DFT results

* Ca8Mn15SnSb16 (space group Cm): r²SCAN+rVV10 V/N 26 Å3/atom